Computed values

| Crystal | Symmetry | System | Method | Remark | Formation energy [eV] |
|---|---|---|---|---|---|
| ordered CdS0.5Se0.5 | P-1 | neutral selenium vacancy (V_Se) (site 2 of 2), 36-atom simulation cell, with respect to the elemental phases | hybrid DFT (HSE06) | doubtful: it includes the strain energy of another functional's geometry | 2.29 |